According to transition-state theory with Eckart tunneling on CCSD(T)//ωB97X-D3(BJ), the gas-phase reaction NbCl5 + HI → NbCl4I + HCl (remark: the same calculation in ωB97M-V missed its lab check on rates; its basis overbinds saddles with such heavy atoms, so the barrier is probably too low) has a log10 of the high-pressure-limit rate constant (cm³ molecule⁻¹ s⁻¹) at 100 °C of -16.8, a log10 of the high-pressure-limit rate constant (cm³ molecule⁻¹ s⁻¹) at 200 °C of -16.0, a log10 of the high-pressure-limit rate constant (cm³ molecule⁻¹ s⁻¹) at 300 °C of -15.5 and a log10 of the high-pressure-limit rate constant (cm³ molecule⁻¹ s⁻¹) at 400 °C of -15.0. According to transition-state theory with Eckart tunneling on r²SCAN-D4//ωB97X-D3(BJ), the gas-phase reaction Mo(MeCp)(CO)(NO) + Si(NH2)4 → MoH(NHSi(NH2)3)(MeCp)(CO)(NO) (second reactant: a molecular model of an amino group; surface modeled: silicon nitride) (remark: not checked against measurements; the pair may be trapped as a complex) has a log10 of the high-pressure-limit rate constant (cm³ molecule⁻¹ s⁻¹) at 100 °C of -11.5, a log10 of the high-pressure-limit rate constant (cm³ molecule⁻¹ s⁻¹) at 200 °C of -12.3, a log10 of the high-pressure-limit rate constant (cm³ molecule⁻¹ s⁻¹) at 300 °C of -12.8 and a log10 of the high-pressure-limit rate constant (cm³ molecule⁻¹ s⁻¹) at 400 °C of -13.1. At the transition-state theory with Eckart tunneling on PW6B95-D3(BJ)//ωB97X-D3(BJ) level, the reaction Nb(CH3)3Cl2(g) + SiH4(g) → Nb(SiH3)(CH3)2Cl2(g) + CH4(g) (remark: not checked against measurements) shows a log10 of the high-pressure-limit rate constant (cm³ molecule⁻¹ s⁻¹) at 100 °C of -28.2, a log10 of the high-pressure-limit rate constant (cm³ molecule⁻¹ s⁻¹) at 200 °C of -25.1, a log10 of the high-pressure-limit rate constant (cm³ molecule⁻¹ s⁻¹) at 300 °C of -23.0 and a log10 of the high-pressure-limit rate constant (cm³ molecule⁻¹ s⁻¹) at 400 °C of -21.5. At the transition-state theory with Eckart tunneling on ωB97M-V//ωB97X-D3(BJ) level, the bimolecular gas-phase O-transfer step from WOCl4 + CO to WCl4 + CO2 (remark: this method missed its lab check on rates; part of the path wasn't followed, so the barrier may be higher; needs a change of spin, so may be far slower; a far lower saddle may exist; strong spin-orbit coupling is left out) shows a log10 of the singlet-channel high-pressure limiting rate coefficient in cm³ molecule⁻¹ s⁻¹ at 100 °C of -37.6, a log10 of the singlet-channel high-pressure limiting rate coefficient in cm³ molecule⁻¹ s⁻¹ at 200 °C of -32.5, a log10 of the singlet-channel high-pressure limiting rate coefficient in cm³ molecule⁻¹ s⁻¹ at 300 °C of -29.2 and a log10 of the singlet-channel high-pressure limiting rate coefficient in cm³ molecule⁻¹ s⁻¹ at 400 °C of -26.8. According to transition-state theory with Eckart tunneling on ωB97M-V//ωB97X-D3(BJ), the gas-phase abstraction ZrF4 + SiH3 → ZrF3 + SiH3F (remark: not checked against measurements) has a log10 of the high-pressure-limit rate constant (cm³ molecule⁻¹ s⁻¹) at 100 °C of -18.0, a log10 of the high-pressure-limit rate constant (cm³ molecule⁻¹ s⁻¹) at 200 °C of -16.8, a log10 of the high-pressure-limit rate constant (cm³ molecule⁻¹ s⁻¹) at 300 °C of -16.1 and a log10 of the high-pressure-limit rate constant (cm³ molecule⁻¹ s⁻¹) at 400 °C of -15.5. According to transition-state theory with Eckart tunneling on PBE0-D3(BJ)//ωB97X-D3(BJ), the homogeneous gas reaction in which Nb(CH3)3Cl2 and Si2H6 swap ligands to yield NbH(CH3)2Cl2 and CH3SiH2SiH3 (remark: not checked against measurements) has a log10 of the high-pressure-limit rate constant (cm³ molecule⁻¹ s⁻¹) at 100 °C of -29.9, a log10 of the high-pressure-limit rate constant (cm³ molecule⁻¹ s⁻¹) at 200 °C of -26.9, a log10 of the high-pressure-limit rate constant (cm³ molecule⁻¹ s⁻¹) at 300 °C of -24.9 and a log10 of the high-pressure-limit rate constant (cm³ molecule⁻¹ s⁻¹) at 400 °C of -23.4. According to transition-state theory with Eckart tunneling on PBE0-D3(BJ)//ωB97X-D3(BJ), the gas-phase abstraction Ir(EtCp)(cod) + H → Ir(cyclo[CH2CH2CHCHCH2CHCHCH])(EtCp) + H2 (cod: 1,5-cyclooctadiene) (remark: not checked against measurements) has a log10 of the high-pressure-limit rate constant (cm³ molecule⁻¹ s⁻¹) at 100 °C of -11.3, a log10 of the high-pressure-limit rate constant (cm³ molecule⁻¹ s⁻¹) at 200 °C of -11.1, a log10 of the high-pressure-limit rate constant (cm³ molecule⁻¹ s⁻¹) at 300 °C of -11.0 and a log10 of the high-pressure-limit rate constant (cm³ molecule⁻¹ s⁻¹) at 400 °C of -10.9. At the transition-state theory with Eckart tunneling on CCSD(T)//ωB97X-D3(BJ) level, the gas-phase protolysis TaF5 + N2H4 → Ta(NH2NH)F4 + HF (remark: the same calculation in ωB97M-V missed its lab check on rates; the pair may be trapped as a complex; its basis overbinds saddles with such heavy atoms, so the barrier is probably too low) shows a log10 of the high-pressure-limit rate constant (cm³ molecule⁻¹ s⁻¹) at 100 °C of -17.0, a log10 of the high-pressure-limit rate constant (cm³ molecule⁻¹ s⁻¹) at 200 °C of -16.4, a log10 of the high-pressure-limit rate constant (cm³ molecule⁻¹ s⁻¹) at 300 °C of -16.0 and a log10 of the high-pressure-limit rate constant (cm³ molecule⁻¹ s⁻¹) at 400 °C of -15.7. At the transition-state theory with Eckart tunneling on ωB97M-V//ωB97X-D3(BJ) (ωB97X-V for some structures) level, Ru(C6H6) + NH3 → RuH(C6H6)(NH2) (gas phase, oxidative addition) (remark: this method missed its lab check on rates; needs a change of spin, so may be far slower; may be far slower at low pressure) shows a log10(k∞/cm³ molecule⁻¹ s⁻¹) at 100 °C on the triplet surface of -15.3, a log10(k∞/cm³ molecule⁻¹ s⁻¹) at 200 °C on the triplet surface of -14.7, a log10(k∞/cm³ molecule⁻¹ s⁻¹) at 300 °C on the triplet surface of -14.2 and a log10(k∞/cm³ molecule⁻¹ s⁻¹) at 400 °C on the triplet surface of -13.9. According to transition-state theory with Eckart tunneling on ωB97M-V//ωB97X-D3(BJ), the gas-phase oxidative addition Ru(C2H5)Cp(CO) + Si2H6 → Ru(C2H5)(SiH3)2Cp(CO) (remark: this method missed its lab check on rates; may be far slower at low pressure) has a log10 of the high-pressure-limit rate constant (cm³ molecule⁻¹ s⁻¹) at 100 °C of -21.5, a log10 of the high-pressure-limit rate constant (cm³ molecule⁻¹ s⁻¹) at 200 °C of -20.1, a log10 of the high-pressure-limit rate constant (cm³ molecule⁻¹ s⁻¹) at 300 °C of -19.1 and a log10 of the high-pressure-limit rate constant (cm³ molecule⁻¹ s⁻¹) at 400 °C of -18.4. According to transition-state theory with Eckart tunneling on ωB97M-V//ωB97X-D3(BJ), the homogeneous gas reaction in which SiH3N(CH3)2 and SiH2Cl2 swap ligands to yield SiH3Cl and SiH2ClN(CH3)2 (remark: not checked against measurements) has a log10 of the high-pressure-limit rate constant (cm³ molecule⁻¹ s⁻¹) at 100 °C of -21.5, a log10 of the high-pressure-limit rate constant (cm³ molecule⁻¹ s⁻¹) at 200 °C of -20.3, a log10 of the high-pressure-limit rate constant (cm³ molecule⁻¹ s⁻¹) at 300 °C of -19.5 and a log10 of the high-pressure-limit rate constant (cm³ molecule⁻¹ s⁻¹) at 400 °C of -18.9. At the transition-state theory with Eckart tunneling on PW6B95-D3(BJ)//ωB97X-D3(BJ) level, the vapor-phase abstraction reaction of RuCl4 with hydrogen atoms producing RuCl3 and HCl (remark: not checked against measurements; in ωB97M-V at 300 °C it's limited by collisions, so only an upper bound; a ground state's spin is unsure; needs a change of spin, so may be far slower; a far lower saddle may exist; overstated, as the saddle lies below the reactants) shows a log10 k at 100 °C (quartet path, high-pressure limit, k in cm³ molecule⁻¹ s⁻¹) of -8.7, a log10 k at 200 °C (quartet path, high-pressure limit, k in cm³ molecule⁻¹ s⁻¹) of -8.6, a log10 k at 300 °C (quartet path, high-pressure limit, k in cm³ molecule⁻¹ s⁻¹) of -8.6 and a log10 k at 400 °C (quartet path, high-pressure limit, k in cm³ molecule⁻¹ s⁻¹) of -8.5. At the transition-state theory with Eckart tunneling on ωB97M-V//ωB97X-D3(BJ) level, the gas-phase oxidative addition WCp2 + CH4 → WH(CH3)Cp2 (remark: this method missed its lab check on rates; needs a change of spin, so may be far slower; may be far slower at low pressure; a path in another spin may be far faster; strong spin-orbit coupling is left out) shows a log10(k∞/cm³ molecule⁻¹ s⁻¹) at 100 °C on the triplet surface of -36.8, a log10(k∞/cm³ molecule⁻¹ s⁻¹) at 200 °C on the triplet surface of -31.7, a log10(k∞/cm³ molecule⁻¹ s⁻¹) at 300 °C on the triplet surface of -28.3 and a log10(k∞/cm³ molecule⁻¹ s⁻¹) at 400 °C on the triplet surface of -25.8. At the transition-state theory with Eckart tunneling on r²SCAN-D4//ωB97X-D3(BJ) level, the gas-phase reaction Ru(C2H5)Cp(CO) + HOSiH2OSiH2OH → RuH(OSiH2OSiH2OH)(C2H5)Cp(CO) (second reactant: a molecular model of a pair of neighbouring silanols; surface modeled: silica) (remark: not checked against measurements; a proton relay through the neighboring OH wasn't searched, and can be far lower) shows a log10 of the high-pressure-limit rate constant (cm³ molecule⁻¹ s⁻¹) at 100 °C of -23.4, a log10 of the high-pressure-limit rate constant (cm³ molecule⁻¹ s⁻¹) at 200 °C of -22.1, a log10 of the high-pressure-limit rate constant (cm³ molecule⁻¹ s⁻¹) at 300 °C of -21.1 and a log10 of the high-pressure-limit rate constant (cm³ molecule⁻¹ s⁻¹) at 400 °C of -20.5. According to transition-state theory with Eckart tunneling on r²SCAN-D4//ωB97X-D3(BJ), the gas-phase abstraction BCl3 + SiCl3 → BCl2 + SiCl4 has a log10 of the high-pressure-limit rate constant (cm³ molecule⁻¹ s⁻¹) at 100 °C of -22.1, a log10 of the high-pressure-limit rate constant (cm³ molecule⁻¹ s⁻¹) at 200 °C of -20.5, a log10 of the high-pressure-limit rate constant (cm³ molecule⁻¹ s⁻¹) at 300 °C of -19.5 and a log10 of the high-pressure-limit rate constant (cm³ molecule⁻¹ s⁻¹) at 400 °C of -18.7. At the transition-state theory with Eckart tunneling on PW6B95-D3(BJ)//ωB97X-D3(BJ) level, the gas-phase oxidative addition Ir(C2H4)Cp + NH3 → IrH(C2H4)(NH2)Cp (remark: the same calculation in ωB97M-V missed its lab check on rates; overstated, as the saddle lies below the reactants; may be far slower at low pressure) shows a log10 of the high-pressure-limit rate constant (cm³ molecule⁻¹ s⁻¹) at 100 °C of -14.4, a log10 of the high-pressure-limit rate constant (cm³ molecule⁻¹ s⁻¹) at 200 °C of -14.2, a log10 of the high-pressure-limit rate constant (cm³ molecule⁻¹ s⁻¹) at 300 °C of -14.1 and a log10 of the high-pressure-limit rate constant (cm³ molecule⁻¹ s⁻¹) at 400 °C of -13.9.